Computed values

1. orthorhombic GaMgRu (Amm2, no. 38), (1 0 0)-oriented surface, 14.7 Å thin film: HISS density of states within about 0.2 eV of the Fermi level 0.270 states/eV per atom
2. trigonal CsKNa₂Te₂ (P3̄m1, no. 164), (101̄0)-oriented surface, 18.5 Å thin film: mBEEF (remark: doubtful: it includes the strain energy of another functional's geometry) surface energy 0.53 J/m²
3. tetragonal Cu₃Ni₄ (I4/mmm, no. 139): GGA-PBEsol density of states within about 0.2 eV of the Fermi level 1.200 states/eV per atom, spin polarisation near the Fermi level -64.73 %, shear modulus (Hill average) 81.73 GPa, Young's modulus (Hill average) 215.9 GPa, elastic constant C11 339.9 GPa, elastic constant C12 96.55 GPa
4. orthorhombic Mo₂Se₈TaW (Imm2, no. 44): r2SCAN+D3(BJ)-ATM density of states within about 0.4 eV of the Fermi level 0.250 states/eV per atom
5. trigonal Mo₄Nb₂W₃ (P3̄m1, no. 164), (0001)-oriented surface, 16.6 Å thin film: r²SCAN density of states within about 0.2 eV of the Fermi level 0.601 states/eV per atom
6. trigonal O₂Sn₃Sr₉ (P3̄m1, no. 164), Bi incorporated on the Sn sublattice (site 2 of 2), 1-in-6 replacement: HSE (remark: doubtful: it includes the strain energy of another functional's geometry) substitution energy -0.07 eV
7. orthorhombic AlPdPt (Pnma, no. 62), Si incorporated on the Al sublattice, 1-in-8 replacement: SG4 substitution energy 0.38 eV
8. monoclinic Al₂Ga₄N₅P (Cm, no. 8), neutral P antisite on the Ga site (site 4 of 4), relative to the pure elements, supercell of 36 atoms: MACE-MPA-0 (machine-learned potential) formation energy 2.03 eV
9. monoclinic Hf₂S₈TaZr (C2/m, no. 12): rVV10 calculated band gap 0.00 eV
10. orthorhombic AuBa₂Cu₅Pt₄ (Cmmm, no. 65): PET-OMAD-S (machine-learned potential) bulk modulus 111 GPa
11. Mg3Sn5O8 (Cmm2): rev-vdW-DF2 calculated smallest direct gap 1.067 eV
12. tetragonal Si₂U (I4₁/amd, no. 141), (1 0 0)-oriented surface, 7.7 Å thin film: BEEF-vdW surface energy 1.84 J/m²
13. hexagonal MoN₃Ta₂ (P6̄m2, no. 187), (112̄0)-oriented surface, 7.3 Å thin film: r2SCAN+rVV10 density of states within about 0.2 eV of the Fermi level 0.424 states/eV per atom
14. orthorhombic Au₄InSn₂ (Pbam, no. 55): r2SCAN+D3(BJ) (remark: doubtful) density of states within about 0.4 eV of the Fermi level 0.291 states/eV per atom
15. trigonal Ca₃LaZn₈ (P3, no. 143), neutral vacancy on the Ca sublattice (next to 1 Ca, 3 La and 12 Zn), relative to the pure elements, supercell of 36 atoms: GGA-PBEsol formation energy 1.20 eV
16. trigonal AsI₆MnTl (P312, no. 149), (112̄0)-oriented surface, 11.0 Å thin film: PET-OMat-S (machine-learned potential) surface energy 0.08 J/m²
17. tetragonal InMg₁₄Sn (P4/mmm, no. 123), Cd incorporated on the Mg sublattice (site 2 of 5), 1-in-28 replacement: HSEsol density of states within about 0.4 eV of the Fermi level 0.345 states/eV per atom
18. Ca3Ni4Si4N3 (I4/mmm): r2SCAN+rVV10 density of states within about 0.4 eV of the Fermi level 0.252 states/eV per atom
19. orthorhombic BPd₃ (Pnma, no. 62), Ag incorporated on the Pd sublattice (14-fold site), 8.33% Ag substitution: AM05 density of states within about 0.4 eV of the Fermi level 0.392 states/eV per atom
20. chalcopyrite AlCuTe₂, Ge incorporated on the Te sublattice, 1-in-16 replacement: PET-MAD-S 1.6 (machine-learned potential) substitution energy 2.17 eV
21. tetragonal MgRh₅Ti₄ (P4/mmm, no. 123): r²SCAN lattice constant a 3.129 Å, lattice constant c 15.11 Å, density 8.197 g/cm³, mean distance to the nearest neighbour 2.653 Å, shortest distance between two atoms 2.608 Å
22. trigonal P₄Rh₆Yb (P3, no. 143), S incorporated on the P sublattice (9-fold site), 1-in-12 replacement: HSE substitution energy 2.06 eV
23. orthorhombic KPtRbTe₂ (Imm2, no. 44), (1 0 0)-oriented surface, 8.0 Å thin film: TM (remark: doubtful: it includes the strain energy of another functional's geometry) surface energy 0.76 J/m²
24. tetragonal AlFe₅ (P4/mmm, no. 123): TASK density of states within about 0.4 eV of the Fermi level 0.651 states/eV per atom, spin polarisation near the Fermi level -58.48 %, largest spin moment on one atom 2.739 μB